Calculations on a free-standing (100) film of 6 cation layers cut from non-polar orthorhombic (Pbcn) HfO2 (indexed on a 4.9 × 5.7 × 5.2 Å cell, bare) with r2SCAN+rVV10 (remark: not checked against measurements) yield an eff. coordination no., cation layer 1 from the surface, avg. of both faces of 4.7, an eff. coordination no., cation layer 2 from the surface, avg. of both faces of 5.9 and an eff. coordination no., cation layer 3 from the surface, avg. of both faces of 5.9.

Calculations on an isolated slab with 8 metal-atom layers built from bulk P21/c ZrO2 in the (001) orientation (F substituted for O at 2 F per O, 2 O replaced per 27 Å² on each face) with r2SCAN+rVV10 (remark: not checked against measurements) yield an eff. coordination no., cation layer 1 from the surface, avg. of both faces of 6.6, an eff. coordination no., cation layer 2 from the surface, avg. of both faces of 6.8, an eff. coordination no., cation layer 3 from the surface, avg. of both faces of 6.8 and an eff. coordination no., cation layer 4 from the surface, avg. of both faces of 6.8.

Calculations on a T-phase (P42/nmc) Hf0.5Zr0.5O2 (001) film with 6 layers of metal ions and vacuum on both sides (2 HCl adsorbed on each side of the slab per 26 Å² cell, Hf and Zr on alternating planes, indexed to a 3.6 × 3.6 × 5.2 Å bulk cell) with r2SCAN+rVV10 (remark: not checked against measurements) yield an eff. coordination no., cation layer 1 from the surface, avg. of both faces of 6.2, an eff. coordination no., cation layer 2 from the surface, avg. of both faces of 6.7 and an eff. coordination no., cation layer 3 from the surface, avg. of both faces of 6.7.